Simulation summary

Si(CH3)2(OC(CH3)(CHC(CH3)(O)))* → Si(CH3)(OC(CH3)(CHC(CH3)(O)))* + CH3* on the Mo(110) surface
functional: rev-vdW-DF2
remark: this method missed its lab check
reaction barrier measured from the adsorbed reactant: 0.45 eV

bare Cu(111) substrate, ordered monolayer of the thiol C11H24OS (R-SH → RS* + ½ H2, R = 11-hydroxyundecyl), molecular coverage 4.55 nm⁻², 1 per periodic cell
functional: optB88-vdW on rev-vdW-DF2 geometries
remark: this kind of calculation missed its lab check; without the metal adatoms that real thiolates bind; such changes were mostly too negative; noisy by about 0.05 eV
work-function modification Δϕ due to the coating: -0.72 eV

reaction Pt(PF3)4(g) + SiH3CH3(g) → PtSi(s) + 4 PF3(g) + H2(g) + CH4(g)
functional: rev-vdW-DF2
remark: this method missed its lab check, putting depositions too far uphill
ZPE-uncorrected reaction energy (electronic energies only): -0.09 eV
reaction free energy at 200 °C with each gas at 1 bar: -3.06 eV
reaction free energy at 300 °C with each gas at 1 bar: -3.62 eV
reaction free energy at 400 °C with each gas at 1 bar: -4.18 eV

the reaction CH2NCH* → CHNCH* + H* on Ir(111)
functional: RPBE//rev-vdW-DF2
reaction barrier measured from the adsorbed reactant: 0.87 eV

gaseous [Nb(NMe2)5]2
functional: PBE0-D3(BJ)
min. d(Nb-N) (central atom–ligand): 1.981 angstrom
longest Nb-N bond length, centre to ligand: 2.042 angstrom
IAO charge on the central Nb: 1.49 e
q_Bader(Nb), central atom: 2.52 e
through-space distance between the two central atoms: 6.387 angstrom

a-Al2O3 with an OH site density of 7.2 sites/nm², reaction OH* + MeSH → SMe* + H2O (MeSH = methanethiol), surface cell area 1.11 nm², p = 10 Pa
functional: transition-state theory on ωB97M-V//r2SCAN+rVV10
remark: r2SCAN+rVV10 missed its lab check on sticking probabilities; no saddle was found; one patch of a glass that a learned potential made; the product isn't quite the equation's; the slab has a lower form
log10(net TOF / s⁻¹) at 150 °C, without competing reactions: -4.5
log10(net TOF / s⁻¹) at 250 °C, without competing reactions: -3.5
log10(net TOF / s⁻¹) at 350 °C, without competing reactions: -2.8
log10(net TOF / s⁻¹) at 450 °C, without competing reactions: -2.2

amorphous InGaZnO4 (cooled at 3 K/ps), O atom (bonded to 2 In and 1 Ga; 2.44 Å from the defect) at an O vacancy holding two H (charge +2; as one H on metal and a hydroxyl; the missing O was bonded to 3 In and 1 Zn; nearest metals In at 2.1 Å, In at 2.1 Å, In at 2.6 Å, Zn at 2.7 Å and Ga at 3.2 Å)
functional: DFT (r2SCAN)
remark: not checked against measurements; a learned potential made the glass; without the cell's charged background, about 0.2 eV higher per unit of positive charge; with the core hole its sign may differ
initial-state O 1s core-level shift (CLS) from the mean O binding energy in the defect-free film: 0.18 eV
change in the atom's initial-state O 1s binding energy on introducing the defect: 0.64 eV

low-density non-crystalline SiO2, one HCl molecule, at one supercell's bottleneck, ringed by 8 Si and 8 O atoms and centred 2.79 Å from the nearest atom of the empty host, with a closest H–O contact of 1.77 Å
functional: r2SCAN+rVV10
remark: not checked against measurements; the glass is a bond-switching model; the top is approximate, as no saddle converged
overall permeation barrier along the optimal minimum-energy path (MEP) through the glass, referenced to the isolated gas species: -0.09 eV
Ea for diffusion (highest transition state on the easiest route through the glass vs. the most stable site): 0.37 eV
permeation-barrier zero-point correction ΔE_ZPE: 0.06 eV

fluorinated monoclinic HfO2(-111) surface (18.3 F/nm²), surface O atom (bonded to 3 Hf; 3.2 Å below the adsorbate-free surface's top heavy atom) beside reacted InMe3 (split into C2H6In (on F) and CH3 (on Hf)), adsorbed at an areal density of 0.76/nm²
functional: PBEsol ΔSCF on r2SCAN+rVV10 geometries
remark: its lab check passed, but had no case like this; the surface is metastable, as it has a lower form; other products may be lower
O 1s binding energy (referenced to the vacuum level of the adsorbate-free surface, calibrated to one measured line): 537.52 eV
O 1s binding energy shift relative to the substrate peak: -0.31 eV

clean (010) face of orthorhombic NiSi (Pnma, shortest axis b), Si atom (in Cl4Si2; bonded to 2 Cl and Si, and to Si of the surface) of reacted Si2Cl6 (split into Cl4Si2 (on Ni and Si) and 2 × Cl (on Si)), adsorbed at an areal density of 0.89/nm²
functional: RPBE ΔSCF on r2SCAN+rVV10 geometries
remark: its lab check passed, but had no case like this; the thin slab distorts; the surface is metastable, as it has a lower form; other products may be lower
Si 2p3/2 core-electron binding energy (CEBE) from EF on a scale anchored to one measured line: 100.88 eV
Si 2p3/2 binding energy shift relative to the substrate peak: 1.20 eV

gaseous YCl2(NHMe), name: dichloro(methylamido)yttrium
functional: ωB97M-V//ωB97X-D3(BJ)
remark: not checked against measurements
vertical ionisation energy (VIE): 9.07 eV
first adiabatic ionization energy: 8.33 eV
EA_vert: 0.73 eV
adiabatic electron affinity (EA_a): 0.91 eV
anion vertical electron detachment energy (VEDE): 1.09 eV

the gas-phase dissociative ionization e⁻ + SbH2(SiMe3) → SbH(SiMe3)⁺ (rearranged) + H + 2 e⁻
functional: PBE0-D3(BJ)//ωB97X-D3(BJ)
remark: not checked against measurements
Eth (thermochemical, 0 K): 10.18 eV

aqueous cleavage of the Si-O bond of Si(OH)2-O in the ring Si(OH)2O(Si(OH)2O) (a cluster model of strained SiO2) by HF, explicit solvation by 3 further H2O, 1 mol dm⁻³ etchant, by an associative mechanism
functional: DLPNO-CCSD(T)/CBS//B3LYP-D4 plus ωB97M-V/SMD solvation
remark: this method missed its lab check
Gibbs free energy of association of the separated reactants into the reactant complex at 25 °C: 15.4 kJ mol⁻¹
G(TS1) − G(separated reactants) for Si–F bond formation with H transfer at 25 °C: 33.1 kJ mol⁻¹
ΔG(INT) vs. separated reactants (adduct, 25 °C): -14.6 kJ mol⁻¹
ΔG of the product complex vs. separated reactants (25 °C): -98.0 kJ mol⁻¹

monoclinic Ga2O3, nitrogen-nitrogen pair (N_{O}–N_{O}), charge 0, at a 3-fold site of O, C2h symmetry
functional: HSE06 at r2SCAN's lattice
N–N bond length at the defect: 1.521 angstrom

the reaction CH3C(C)CH2* → CH3CC* + CH2* on Al-terminated Al3Ta(110)
functional: RPBE//rev-vdW-DF2
reaction barrier measured from the adsorbed reactant: 1.12 eV

gas-phase dissociative electron attachment e⁻ + SiF(NHMe) → SiF + NHMe⁻
functional: ωB97M-V//ωB97X-D3(BJ)
remark: not checked against measurements
Eth (thermochemical, 0 K): 4.05 eV

the reaction SiF2CH3* → SiFCH3* + F* on Si-terminated NiSi2(111)
functional: harmonic transition-state theory on r2SCAN+rVV10//rev-vdW-DF2
remark: the same calculation in rev-vdW-DF2 missed its lab check on barriers
log10 of the rate constant of the forward reaction in s⁻¹ at 200 °C: 1.9
log10 of the rate constant of the forward reaction in s⁻¹ at 300 °C: 3.7
log10 of the rate constant of the forward reaction in s⁻¹ at 400 °C: 5.0
log10 kb (s⁻¹ per site, unit coverages) at 300 °C: 6.9

dipolar dissociation (DD) channel e⁻ + SnCl3(OAc) → Cl⁻ + [SnCl2(OAc)]⁺ + e⁻ (gas phase)
functional: B2GP-PLYP-D3(BJ)//ωB97X-D3(BJ)
remark: not checked against measurements
Eth (thermochemical, 0 K): 7.59 eV

Ru(0001) surface with a 1/4 ML p(2×2) oxygen adlayer in hcp hollow sites, N atom (in C2H6N; bonded to 2 C, and to 2 Ru of the surface) of the adsorbed product of the step Hf(NMe2)4 → Hf(NMe2)3* + NMe2*, adsorbed at an areal density of 0.99/nm²
functional: r2SCAN on r2SCAN+rVV10 geometries
remark: the product may have lower forms
ground-state Bader charge of N: -1.05 e
net Bader charge of the core-ionized nitrogen atom, core-hole charge included: -1.11 e
increase in the adsorbate's Bader electron population with the core hole (an overestimate of the charge transfer): 0.74

hexagonal Sn3NiHf5 (space group P63/mcm), at the r2SCAN equilibrium geometry
functional: hybrid DFT (HSE06)
resistivity–mean free path product for transport along a, constant-λ approximation: 25.6 ×10⁻¹⁶ Ω m²
c-axis ρ₀λ figure of merit in the constant-mean-free-path approximation: 11.5 ×10⁻¹⁶ Ω m²
resistivity-mean free path product ρλ in the constant-λ approximation (from the orientationally averaged conductivity): 18.2 ×10⁻¹⁶ Ω m²

3C-SiC (space group F-43m), iodine substitutional on carbon
functional: hybrid DFT (HSE06)
nearest-neighbour I–Si distance, charge state +2: 2.42 angstrom
Δr(I) from the lattice site, q = +2: 0.03 angstrom
nearest-neighbour I–Si distance, charge state +1: 2.44 angstrom
Δr(I) from the lattice site, q = +1: 0.04 angstrom

the gas-phase ion-pair formation e⁻ + ZrFCl3 → ZrFCl2⁺ + Cl⁻ + e⁻
functional: PBE0-D3(BJ)//ωB97X-D3(BJ)
remark: not checked against measurements
Eth (thermochemical, 0 K): 9.26 eV

amorphous mixed oxide of indium, gallium and zinc in the atomic proportions 2:3:1, Ga atom (bonded to 5 O; 2.76 Å from the defect) at an O vacancy holding one H (charge +1; as H on metal; the missing O was bonded to 1 In and 2 Ga; nearest metals Ga at 1.7 Å, In at 2.0 Å, Ga at 2.8 Å, Ga at 2.9 Å and Ga at 3.3 Å)
functional: HSE06 on r2SCAN geometries
remark: such values missed their lab check; a learned potential made the glass
C_Q(⁷¹Ga): -17.0 MHz

isolated system of one neutral lithium atom and one neutral magnesium atom, lowest-energy state found, with respect to the isolated atoms
functional: scalar-relativistic r2SCAN
remark: not checked against measurements
energy relative to the separated atoms at R = 0.6 Å: 85.66 eV
energy relative to the separated atoms at R = 0.7 Å: 52.60 eV
energy relative to the separated atoms at R = 0.8 Å: 33.52 eV
energy relative to the separated atoms at R = 0.9 Å: 22.35 eV
energy relative to the separated atoms at R = 1 Å: 15.65 eV
energy relative to the separated atoms at R = 1.1 Å: 11.47 eV

cubic AlPt (space group P213), random distribution of aluminum vacancies, 12% of Al sites, equivalent to 6.2 per 100 total lattice sites
functional: r2SCAN on PBEsol geometries
approximate relative contribution of aluminum to the PDOS at EF: 11 %
approximate relative contribution of platinum to the PDOS at EF: 89 %

amorphous In-Ga-Zn oxide (In:Ga:Zn = 1:1:4), Zn atom (neighbours O at 1.93, 1.94 and 2.12 Å; H at 1.64 Å; nearest metal Zn at 2.90 Å; 1.64 Å from the defect) at an O vacancy holding one H (charge +1; as H on metal; the missing O was bonded to 4 Zn; nearest metals Zn at 2.1 Å, Zn at 2.3 Å, Zn at 2.4 Å, Zn at 2.6 Å and Zn at 3.3 Å)
functional: LAK on r2SCAN geometries
remark: such values missed their lab check; a learned potential made the glass; includes a lasting rearrangement of the glass
⁶⁷Zn quadrupolar coupling constant C_Q: 22.4 MHz
asymmetry ηQ of the quadrupole coupling tensor: 0.55

amorphous Si3N4 with 4.3 NH2 and 4.3 NH per nm², reaction N-H* + Mo(NtBu)2(NMe2)2 → N-Mo(NtBu)2(NMe2)* + HNMe2 (Mo(NtBu)2(NMe2)2 = bis(tert-butylimido)bis(dimethylamido)molybdenum), 2.33 nm² cell
functional: optB88-vdW//r2SCAN+rVV10
remark: r2SCAN+rVV10 missed its lab check on barriers; its edge-sharing tetrahedra may be unusually reactive; one patch of a glass that a learned potential made; the slab has a lower form
reaction barrier from the adsorbed state: 0.73 eV
transition-state level, with the zero of energy at the separated reactants: -0.57 eV

dissociative electron attachment to gas-phase SF producing S⁻ and F
functional: r2SCAN-D4//ωB97X-D3(BJ)
remark: not checked against measurements
Eth (thermochemical, 0 K): 1.59 eV

gaseous CFI, name: fluoroiodomethylene
functional: CCSD(T)//ωB97X-D3(BJ)
vertical ionisation energy (VIE): 9.80 eV
first adiabatic ionization energy: 9.31 eV

reaction RuCl2(CO)3* + AlCl3* → RuCl(CO)3* + AlCl4* on the Al-terminated RuAl(100) surface
functional: r2SCAN+rVV10//rev-vdW-DF2
remark: the same calculation in rev-vdW-DF2 missed its lab check; only an estimate, as no saddle converged
ETS − EIS, with the reactants adsorbed separately as the initial state: 0.26 eV

otherwise H-covered Si(001)-2×1, band of the twist of GeH2 bonded to two Si (mixed with the wag of GeH2 bonded to two Si; one mode per cell) at the reacting site before the step Cl* + H* → HCl(g) (with both atoms from the first of two neighbouring top atoms that aren't dimerised (SiH-Cl and GeH-H); each site atom also has an outer H), 2.4 nm² cell
functional: r2SCAN+rVV10
remark: not checked against measurements; this method's intensities are noisy on Si and Ge, and weak ones by twofold or more
IR band intensity per simulation cell (electric field along the surface normal): 0.0 km/mol

alpha-quartz GeO2 (space group P3121), F_{i} diffusion, path: the lowest for long-range travel along one line, charge -1
functional: hybrid DFT (HSE06)
remark: a rival form or path lies close; not checked against measurements
lowest principal value of the migration dipole tensor, P_saddle − ⟨P_ground⟩ with the ground state averaged over its orientations (positive when it dilates the lattice): -4.2 eV
ΔP2 (ΔP1 ≤ ΔP2 ≤ ΔP3), principal values of the saddle-point elastic dipole minus the orientation-averaged ground-state dipole, positive = expansive: -3.3 eV
max. principal value of the migration dipole tensor, transition state minus orientational average of the ground state (> 0 for expansion): 1.2 eV